We ran harmonic transition-state theory on RPBE//rev-vdW-DF2 on the dissociation of adsorbed NO into adsorbed N and adsorbed O on the Si-terminated (111) surface of C54 TiSi₂ and found that its log₁₀ of the forward rate constant kf (s⁻¹) at 200 °C is 12.6, its log₁₀ of the forward rate constant kf (s⁻¹) at 300 °C is 12.7, its log₁₀ of the forward rate constant kf (s⁻¹) at 400 °C is 12.8 and its log10 of the reverse reaction rate per site in s⁻¹ at unit coverages and 300 °C is -14.2.
When the reaction AlCl2* + F* → AlFCl2(g) at the added Al atom (originally bonded to 5 F) on α-AlF₃ (01-12) surface with one additional AlF₃ unit on it (1.92 nm² cell) is calculated with ωB97M-V//r²SCAN+rVV10 (remark: not checked against measurements; a state may be metastable), the etch product desorption energy is 3.05 eV.
When calcium disilicide [No. 166] (0.2 at.% excess Si) is calculated with PBEsol + dilute-defect thermodynamics (remark: the same calculation in r2SCAN missed its lab check on diffusion in compounds), the effective activation energy for Ca-vacancy-mediated diffusion in the basal plane at 300 °C (formation + migration) is 1.33 eV, the effective activation energy for Si-vacancy-mediated diffusion in the basal plane at 300 °C (formation + migration) is 1.55 eV, the Q2V,eff (⟂ c, 300 °C), E_f,2V + Em,2V is 2.37 eV, the effective activation energy of diffusion perpendicular to the c axis at 300 °C, Ca interstitial mechanism, formation and migration included is 5.05 eV and the effective activation energy of diffusion perpendicular to the c axis at 300 °C, Si interstitial mechanism, formation and migration included is 1.41 eV.
We ran r²SCAN-D4//ωB97X-D3(BJ) on Ir(CH₂CHCH₂)(CO)₃ + NH₃ → IrH(CH₂CHCH₂)(NH₂)(CO)₃ (gas phase, oxidative addition) (remark: the same calculation in ωB97M-V missed its lab check on transition metals' reaction enthalpies) and found that its heat of reaction ΔH at 298 K is 91.2 kJ mol⁻¹.
We ran r²SCAN+rVV10 on r²SCAN geometries on an additional molybdenum atom in the amorphous Si₄O₅N₂ matrix (Fermi level at mid-gap) (remark: not checked against measurements; a learned potential made the glass; no lower charge was tried) and found that its most stable charge state is 0.00 e.
When the surface reaction BH₃_ads → BH₂_ads + H_ads on Mo(110) with 7.1 × 10¹⁴ cm⁻² of preadsorbed F (1.12 nm² cell) is calculated with rev-vdW-DF2 (remark: the layer rearranges into a higher form than its reference, and a lower one may exist), the B-H separation at the saddle point for the dissociating bond is 1.78 angstrom, the imaginary frequency of the transition state (magnitude, rigid slab) is 632 1/cm, the Q_ads^TS (Bader, net) is -0.83 e and the ZPE(TS) − ZPE(reactant state) is -0.09 eV.
When the fragmentation of the adsorbed aluminum amidinate Al(Me-amd)(C₂H₅) into Al(Me-amd)* + C₂H₅* on RhAl(110) terminated by a layer of aluminum and rhodium atoms (Me-amd: N,N'-dimethylacetamidinate) is calculated with harmonic transition-state theory on r²SCAN+rVV10//rev-vdW-DF2 (remark: the same calculation in rev-vdW-DF2 missed its lab check on barriers), the log₁₀ of the forward rate constant kf (s⁻¹) at 200 °C is 7.9, the log₁₀ of the forward rate constant kf (s⁻¹) at 300 °C is 8.9, the log₁₀ of the forward rate constant kf (s⁻¹) at 400 °C is 9.7 and the log10 of the reverse reaction rate per site in s⁻¹ at unit coverages and 300 °C is 7.7.
We ran ωB97M-V//ωB97X-D3(BJ) on the gas-phase formation of Mo(CH₃O)Cl₄ and HCl from MoCl₅ and CH₃OH by protonolysis and found that its Eckart tunneling coefficient of the highest-lying transition state at 100 °C is 0.90, its Eckart tunneling coefficient of the highest-lying transition state at 200 °C is 0.89, its Eckart tunneling coefficient of the highest-lying transition state at 300 °C is 0.90 and its Eckart tunneling coefficient of the highest-lying transition state at 400 °C is 0.90.
We ran r²SCAN on an O atom (bonded to 3 Ga; 3.67 Å from the defect) at an O vacancy holding one H (charge +1; as H on metal; the missing O was bonded to 3 Ga; nearest metals Ga at 1.7 Å, Ga at 2.0 Å, Ga at 2.0 Å, Ga at 2.9 Å and Ga at 3.1 Å) in amorphous Ga₂O₃ (a-Ga₂O₃) (remark: not checked against measurements; a learned potential made the glass; without the cell's charged background, about 0.2 eV higher per unit of positive charge; with the core hole its sign may differ) and found that its O 1s XPS binding energy shift (initial-state approximation) referenced to the mean of all O sites in the defect-free film is 0.19 eV and its O 1s binding energy shift in the initial-state approximation, relative to the same atom without the defect is 0.24 eV.
We ran DFT-LDA on tetragonal (P42/nmc) HfO2 with Sc on 3.12% of the cation sites and Nb on 3.12% of the cation sites (stress-free, one quasi-random Hf30ScNbO64 cell) (remark: not checked against measurements) and found that its average ion-clamped dielectric constant ε∞ is 5.27.
We ran r²SCAN on r²SCAN+rVV10 geometries on Re-doped 2H-MoS₂ (P63/mmc, 12.5% of Mo sites substituted, 2.3×10²¹ cm⁻³) (bulk layered crystal, periodic array of neutral dopants, at the undoped r2SCAN+rVV10 lattice, no spin-orbit coupling) (remark: not checked against measurements) and found that its energy shift of the top of the valence band on doping, with the cores of the host atoms lined up is -0.098 eV, its fraction of spectral weight preserved at the valence band edge is 98 %, its Re contribution to the valence band maximum is 5.6 %, its host-core-aligned shift of the conduction band minimum (CBM) with doping is -0.120 eV, its unfolded weight at the conduction band edge Ec is 95 % and its percentage contribution of rhenium to the conduction band minimum (CBM) is 15 %.
When 4H-YAlO₃ (stress-free) is calculated with HSE06 on r²SCAN+rVV10 geometries (remark: not checked against measurements; the 4H hexagonal cell's phonons weren't tested), the relative phase energy E − E(perovskite) is 500.0 meV per formula unit.
We ran PBEsol ΔSCF on r²SCAN+rVV10 geometries on a Cl atom (in ClMoO2; bonded to Mo) of reacted MoO2Cl2 (split into ClMoO2 (on F, O and Zn) and Cl (on Zn)) on fluorinated wurtzite ZnO(10-10), with 11.9 F per nm² (coverage 0.75 per nm²) (remark: its lab check passed, but had no case like this; the surface is metastable, as it has a lower form; other products may be lower) and found that its EB(Cl 2p3/2) (adsorbate-free surface E_vac = 0, calibrated to one experimental line) is 205.67 eV.
We ran r²SCAN on an O atom (bonded to 2 Ga and 2 Zn; 2.77 Å from the defect) at an O vacancy holding one H (charge +1; as H on metal; the missing O was bonded to 2 In and 2 Zn; nearest metals In at 2.0 Å, Zn at 2.2 Å, In at 2.3 Å, Zn at 2.6 Å and In at 3.4 Å) in amorphous In-Ga-Zn oxide (In:Ga:Zn = 4:2:3) (remark: not checked against measurements; a learned potential made the glass; without the cell's charged background, about 0.2 eV higher per unit of positive charge; with the core hole its sign may differ) and found that its O 1s XPS binding energy shift (initial-state approximation) referenced to the mean of all O sites in the defect-free film is 0.46 eV and its O 1s binding energy shift in the initial-state approximation, relative to the same atom without the defect is 0.27 eV.
When an O atom (bonded to 2 In and 1 Zn; 3.88 Å from the defect) at interstitial H (charge -1; as a hydroxyl; nearest metals In at 2.6 Å, In at 2.6 Å, Ga at 2.7 Å, Ga at 2.8 Å and In at 2.8 Å) in low-density non-crystalline InGaZnO₄ (mass density 5.24 g/cm³) is calculated with HSE06 on r²SCAN geometries (remark: such values missed their lab check; a learned potential made the glass; metals trap two of the electrons, and in HSE06 such forms are almost never as stable as charge +1), the ¹⁷O NMR quadrupolar coupling parameter C_Q is 4.46 MHz.
When phosphorus ad-atom on a single freestanding sheet of 2H-phase WS₂ is calculated with rev-vdW-DF2 (remark: the same atoms are lower as another defect; not checked against measurements), the formation energy when neutral (from black P) is 2.92 eV.
When an adlayer of NO on Si-terminated Mo5Si3(110) (1.01 nm² cell) is calculated with harmonic free energies on RPBE//rev-vdW-DF2 (remark: not checked against measurements; rough, and ignores reactions), the equilibrium surface coverage at 200 °C under 10 Pa of NO is 4.0 per nm², the equilibrium surface coverage at 300 °C under 10 Pa of NO is 4.0 per nm² and the equilibrium surface coverage at 400 °C under 10 Pa of NO is 4.0 per nm².
When the aqueous conversion of [Zn(C3H4N2)(OH)(H2O)3]⁺ (trigonal bipyramidal, singlet, ligand bound by 1 ring N, protonated at ring N) to [Zn(C3H4N2)(OH)(H2O)2]⁺ (tetrahedral, singlet, ligand bound by 1 ring N, protonated at ring N) (balanced by liquid water; ligand, in any protonation state: imidazole) is calculated with PBE0-D3(BJ)/SMD//B3LYP-D4 with no outer waters (remark: not checked against measurements), the standard Gibbs energy difference (products − reactants) at 25 °C is -7.1 kJ mol⁻¹.
When the decomposition SiCl₂I* → SiClI* + Cl* over Si-terminated PtSi(011), indexed with b < a < c is calculated with harmonic transition-state theory on rev-vdW-DF2 (remark: this method missed its lab check on barriers), the log₁₀ of the forward rate constant kf (s⁻¹) at 200 °C is 9.3, the log₁₀ of the forward rate constant kf (s⁻¹) at 300 °C is 9.9, the log₁₀ of the forward rate constant kf (s⁻¹) at 400 °C is 10.3 and the log10 of the reverse reaction rate per site in s⁻¹ at unit coverages and 300 °C is 6.0.
We ran LDA on r²SCAN+rVV10 geometries on a short-circuited Al(001)/PbTiO₃(001)/Al(001) capacitor with a tetragonal P4mm film (17 cation planes thick, ending in TiO2, fcc Al strained to fit the film, abrupt single-domain model) (remark: the same calculation in HSE06 missed its lab check; sensitive to the k-mesh; carriers spilled into the film in r2SCAN+rVV10, so barriers and fields reflect a pinned band edge, not the interface) and found that its electron Schottky barrier height with polarization pointing away from the interface is -0.09 eV, its electron barrier Φe at the interface with positive bound polarization charge is -0.28 eV, its hole barrier Φh at the interface with negative bound polarization charge is 1.67 eV and its hole Schottky barrier height with polarization pointing toward the interface is 1.85 eV.
When the gas-phase reaction Sr(OiPr)2 → Sr(OiPr) + OiPr is calculated with r²SCAN-D4//PBE0-D3(BJ) (remark: not checked against measurements), the bond dissociation enthalpy (BDE) at 298 K is 366.5 kJ mol⁻¹.
When a Si atom (bonded to 2 N and 2 C) of intact adsorbed SiMe2(NMe2)2 on amorphous Al2O3 with 7.2 OH per nm² (coverage 0.90 per nm²) is calculated with PBEsol ΔSCF on r²SCAN+rVV10 geometries (remark: its lab check passed, but had no case like this; one small patch, and a learned potential made the glass; the surface is metastable, as it has a lower form), the EB(Si 2p3/2) (adsorbate-free surface E_vac = 0, calibrated to one experimental line) is 106.82 eV.
We ran HSE06 at r²SCAN's lattice on interstitial N next to interstitial N in diamond cubic Si [Fd-3m] (charge 0, C2h symmetry) and found that its mean bond length d_N–Si from the second N of the defect pair to its 3 nearest Si atoms (64-atom host supercell, 1×1×1 k-mesh) is 1.737 angstrom and its average distance between one of the two defect N atoms and 3 neighboring Si atoms (64-site supercell, single k-point) is 1.737 angstrom.
We ran r²SCAN+rVV10//rev-vdW-DF2 on the reaction Ti(C6H6)2(g) + 3/2 [AlI3]2(g) + 9/2 H2(g) → Al3Ti(s) + 2 C6H6(g) + 9 HI(g) (remark: this method missed its lab check, putting depositions too far uphill) and found that its reaction energy (electronic) is 8.68 eV, its reaction free energy ΔG(T = 200 °C, pi = 1 bar for each gas) is 5.62 eV, its reaction free energy ΔG(T = 300 °C, pi = 1 bar for each gas) is 5.04 eV and its reaction free energy ΔG(T = 400 °C, pi = 1 bar for each gas) is 4.48 eV.